Calculated properties

When orthorhombic CuO2Sr (+2% uniaxial strain along [010]) is calculated with OFR2, the total magnetic moment per atom is 0.17 μB per atom.